DFT results

Crystal & Case & Functional & Remark & Result \\
\hline
Si(110) with a full monolayer of H, one bound to each top Si atom & - & HSE06 ΔSCF on r2SCAN+rVV10 geometries & - & interior Si 2p3/2 XPS peak position (ca. 4 Å deep) on a vacuum-referenced binding-energy scale calibrated with one measured line 103.96 eV \\
α-cristobalite SiO2(101) with 4.9 single silanols per nm² & Si atom (in C5H15N2Si; bonded to 2 N and C, and to O of the surface) of the adsorbed product of the step O-H* + SiMe2(NMe2)2 → O-SiMe(NMe2)2* + CH4, coverage 0.61 per nm² & HSE06 ΔSCF on r2SCAN+rVV10 geometries & its lab check passed, but had no case like this; the product may have lower forms & Si 2p3/2 core-electron binding energy (CEBE) from the adsorbate-free substrate's vacuum level on a scale anchored to one measured line 107.06 eV; Si 2p3/2 binding energy shift relative to the substrate peak -1.63 eV \\